Calculated properties

CH3C(CH3)NH2 adsorbed on Rh(111)
functional: rev-vdW-DF2
net Bader charge on the adsorbate: 0.06 e
work function change on adsorption (one adsorbate per 1.01 nm²): -1.09 eV
highest harmonic wavenumber of the adsorbate: 3401 cm-1

CHF3 on trimethylsilylated α-cristobalite SiO2(101) (2.4 OSiMe3 and 2.4 OH per nm²), coverage 0.61 per nm², intact
functional: r2SCAN+rVV10
remark: one of several forms of this termination
net Bader charge on the adsorbate: -0.03 e
vacuum level shift on adsorption: 0.14 eV

Al(dmap) adsorbed on Cu(111), dmap: 1-dimethylamino-2-propoxide
functional: rev-vdW-DF2
net Bader charge on the adsorbate: 0.93 e
work function change on adsorption (one adsorbate per 0.9 nm²): -1.77 eV
highest harmonic wavenumber of the adsorbate: 3030 cm-1

CH3 adsorbate on the NiAl(110) slab with mixed Al–Ni termination and a pre-existing Cl adlayer of 7.5 atoms/nm², 0.94 nm² cell
functional: rev-vdW-DF2
net Bader charge on the adsorbate: -0.37 e
work function change on adsorption: -0.11 eV
highest harmonic wavenumber of the adsorbate: 3010 cm-1

AsH3 on the 2×1 reconstructed Si(100) surface terminated by one H per dimer atom, coverage 0.85 per nm², intact
functional: r2SCAN+rVV10
net Bader charge on the adsorbate: 0.00 e
vacuum level shift on adsorption: 0.00 eV

SiCl2 on an otherwise clean Ir(111) surface, coverage 0.98 per nm², intact
functional: r2SCAN+rVV10
remark: a lower site may have been missed; at best metastable, as a reacted form is lower in r2SCAN+rVV10
net Bader charge on the adsorbate: 0.90 e
work function change on adsorption: -0.14 eV

pyridine adsorbed on fluorinated monoclinic ZrO2(-111), with 18.0 F per nm², coverage 0.75 per nm², intact
functional: r2SCAN+rVV10
remark: the surface is metastable, as it has a lower form; a bond of the surface opens
net Bader charge on the adsorbate: 0.16 e
vacuum level shift on adsorption: -1.11 eV

(2,4-dimethylpentadienyl)(ethylcyclopentadienyl)ruthenium adsorbed on Co(0001), with a full layer of H in fcc hollows, coverage 1.19 per nm², intact
functional: r2SCAN+rVV10
net Bader charge on the adsorbate: 0.03 e
work function change on adsorption: -0.81 eV
magnitude of the adsorbate's Hirshfeld spin moment: 0.01 μB